formula  space group  case  functional  largest displacement magnitude among host-lattice atoms [Å]
Rh2PdSi2  P4/mbm  neutral Si on the Rh site, periodic cell with 30 atoms  DFT (PBEsol)  0.241